First-principles data

Q: What does rev-vdW-DF2 give for one Ti atom on a free-standing 1H-NbS2 monolayer with a top-bottom S vacancy pair at the closest possible separation (remark: the same calculation in r2SCAN+rVV10 missed its lab check; a lower state that displaces an atom of the sheet isn't counted)?
A: The binding energy at the most stable site, relative to the free atom (positive = bound) is 6.25 eV, the most favourable site energy per Ti atom relative to bulk Ti is -0.87 eV and the most favourable site energy, adatom on the perfect sheet taken as zero is 0.80 eV.

Q: What does PBEsol ΔSCF on r²SCAN+rVV10 geometries give for an F atom (bonded to C of the surface) of reacted F2 (split into F (on Si) and CH3F (with CH3 from the slab, with no bond to the surface)) on amorphous SiO2 with a surface Si-CH3 density of 4.1 nm⁻² (at a coverage of 0.69/nm²) (remark: its lab check passed, but had no case like this; one small patch, and a learned potential made the glass; other products may be lower)?
A: The F 1s XPS peak position on a binding-energy scale zeroed at the adsorbate-free surface's vacuum level and calibrated with one measured line is 691.05 eV.

Q: What does r²SCAN+rVV10 give for single-layer Ga2Se3 with an α-In2Se3-type structure (at -2% biaxial strain, uniform polarization reversal at fixed lattice, at the transition state) (remark: not checked against measurements)?
A: The shortest Ga–Se bond length for 5-coordinate Ga is 2.32 Å, the d_max(Ga–Se) for 5-coordinated Ga is 3.46 Å, the shortest Ga–Se bond length for 6-coordinate Ga is 2.34 Å and the d_max(Ga–Se) for 6-coordinated Ga is 3.48 Å.

Q: What does rev-vdW-DF2 give for the reaction CH3C(CH)OH* → CH2C(CH)OH* + H* on Ru(10-11)?
A: The transition-state C–H bond length for the bond being broken is 1.51 Å, the ν‡ (magnitude of the imaginary frequency, fixed slab) is 885 cm^-1, the transition-state net Bader charge of the adsorbate is -0.48 e and the zero-point vibrational energy correction to the forward reaction barrier is -0.13 eV.

Q: What does optB88-vdW//rev-vdW-DF2 give for the reaction 5/8 Mo3Si(s) + Si2Cl6(g) → 3/8 Mo5Si3(s) + 3/2 SiCl4(g) (remark: not checked against measurements)?
A: The electronic contribution to the reaction energy is -0.35 eV, the Δ_rG at 200 °C, p_i = 1 bar for every gas is -0.62 eV, the Δ_rG at 300 °C, p_i = 1 bar for every gas is -0.67 eV and the Δ_rG at 400 °C, p_i = 1 bar for every gas is -0.72 eV.

Task: estimate the HSE06 ΔSCF on r²SCAN geometries result for an O atom (neighbours Ga at 1.84 Å (which has 4 O), Zn at 1.89 Å (3 O), In at 2.06 Å (5 O); 2.56 Å from the defect) at an O vacancy (charge +2; the missing O was bonded to 1 In and 3 Zn; nearest metals Zn at 2.2 Å, In at 2.4 Å, Zn at 2.8 Å, Ga at 3.0 Å and Zn at 3.0 Å) in amorphous oxide with a metal composition of In:Ga:Zn = 1:3:6 (remark: not checked against measurements; a learned potential made the glass; without the cell's charged background, about 0.2 eV higher per unit of positive charge).
Answer: ΔE_B(O 1s) with respect to the pristine-film O average 0.32 eV

Q: What does rev-vdW-DF2 give for CH2CHCHC(ads) on W(110)?
A: The q_Bader(ads) is -1.67 e, the adsorption-induced work function change at a coverage of one adsorbate per 1.14 nm² is -0.51 eV and the ω_max of the adsorbate (harmonic) is 3043 cm^-1.

Task: estimate the HSE06-D3(BJ)//r²SCAN+rVV10 result for the reaction CH3(g) + H* → CH4(g) (abstraction by a radical) at a surface C atom on H-covered diamond(001)-2×1 (1.01 nm² cell) (remark: r2SCAN+rVV10 missed its lab check on barriers).
Answer: E_a from the adsorbed state 0.45 eV, transition state energy with respect to the isolated reactants 0.33 eV, barrier for the back reaction of the adsorbed products 0.59 eV and energetic span δE, max(E_j − E_i) with state j after state i, desorption included 0.45 eV